Computed values

C8H9NOS (P-1) (at 1.5 gigapascals) was studied in rVV10, where its direction-averaged hole mass m_h (harmonic mean) equals 2.382 m_e.
Zn2CdSnO4 (Imm2) was studied in SCAN, where its direction-averaged hole mass m_h (harmonic mean) equals 0.445 m_e.
Within r2SCAN-L, MnNi5Cu2 (I4/mmm) (at 12 gigapascals) is found to have a magnetization M of 0.72 μB/atom.
CaAuIn (Pnma) was studied in rMS-RPBEl, where its density of states within about 0.4 eV of the Fermi energy equals 0.430 states/eV per atom.
TaW4Co4 (I4/mmm) (using the TaW4Mo4 cell parameters) was studied in r2SCAN, where its average distance from each atom to its closest neighbor equals 2.732 Å and its average distance from the Co site to its 8 nearest neighbors equals 2.745 Å.
TaCu5 (Cmmm) was studied in r2SCAN, where its cell volume per atom equals 12.7 Å3/atom.
Within LDA+SOC, MnAu3 (Pm-3m) (remark: not the ground state) is found to have a calculated E_g of 0.00 eV.
monoclinic arsenic telluride (under biaxial strain of -2.4% in the (100) plane) was studied in r2SCAN+D3(BJ), where its E_strain equals 9.484 meV/atom and its mean biaxial stress (tension positive) equals -2.227 GPa.
Within PBEsol, Ir2CoNiAl4 (P4/mmm) is found to have a calculated E_g of 0.00 eV.
GaAl6Sb4As3 (R3m) (under biaxial strain of -1.5% in the (0001) plane) was studied in PET-OMAD-S (machine-learned potential), where its E_strain equals 4.325 meV/atom and its mean biaxial stress (tension positive) equals -1.801 GPa.
Within PBEsol, Ni6CuAgIn4 (I4/mmm) is found to have a cell volume per atom of 14.0 Å3/atom.
Within PBEsol, CaLiGe (P6_3/mmc) is found to have a stiffness matrix element C44 of 28.06 GPa, a Poisson's ratio (Voigt–Reuss–Hill average) of 0.184, a v_L (polycrystal) of 5.205 km s⁻¹, a transverse wave speed c_T in a polycrystalline solid of 3.239 km s⁻¹ and an elastic Debye temperature θ_D of 385.4 K.
Within HSE06, Na3Mn2BiO6 (C2/m) (at 5 gigapascals) is found to have a longest Na–neighbour distance in the first coordination sphere of 2.541 Å and a volume change of -5.038 %.
Within r2SCAN+D3(BJ), SnPt4S10 (C2/m) (at 3 gigapascals) is found to have a cell volume per atom of 18.2 Å3/atom.
Within PET-MAD-S 1.6 (machine-learned potential), Cu3Sn (P6_3/mmc) (under biaxial strain of +1.2% in the (11-20) plane) is found to have an E_strain of 1.960 meV/atom and a mean biaxial stress (tension positive) of 1.819 GPa.
GdCuAl4Ge2 (R-3m) was studied in HSE06, where its magnetization M equals 0.89 μB/atom.